Calculated properties

According to r2SCAN, ScZrPd2Sn2 intermetallic in R3m has an atomic volume of 22 Å3/atom.
At the r2SCAN level, AuSrBaGe2Si in Fmmm shows a formation energy per atom of -0.7 eV/atom.
According to r2SCAN shifted to the HSE06 gap, CuLi3B3O7 in P-1 has a photon energy hν at the 1 per micron onset of direct absorption of 4.54 eV, a calculated absorption onset energy minus bandgap of 0.02 eV, a photon energy hν at the 10 per micron onset of direct absorption of 4.54 eV, a direct optical absorption coefficient α at λ = 589 nm of 0.00 per μm and an ideal solar conversion efficiency of a 0.5 micron thick PV cell without phonon-assisted absorption of 0.0 %.
According to r2SCAN, Y3Sc2Ge3 in P63/mcm has a n(Y 4d) per atom summed over filled states of 2.0, a barycentre of the filled part of the Y 4d band referenced to the Fermi energy of -1.73 eV, a n(Sc 3d) per atom summed over filled states of 1.8, a barycentre of the filled part of the Sc 3d band referenced to the Fermi energy of -1.75 eV, a n(Ge 4s) per atom summed over filled states of 1.4 and a barycentre of the filled part of the Ge 4s band referenced to the Fermi energy of -8.46 eV.